Computed values

Crystal, Symmetry, Case, Method, Calculated energy band gap [eV]
BAlAsBi, "P3m1, No. 156", -, PBE0, 1.17
InSc5N6, "C2/m, No. 12", "(001) plane strained biaxially by +1.6%, remaining dimensions unchanged", PBE, 0.65
HfSi2O6, "C222, No. 21", -, HSE06@PBE, 6.70
In2AgLi, "F-43m, No. 216", -, PBEsol, 0.00